Computed values

r²SCAN predicts that Na2CdSi (space group P63/mmc, #194) has a bulk modulus of 33 GPa.
PBE predicts that Zr2CN (space group R-3m) has a formation energy of -1.34 eV per atom.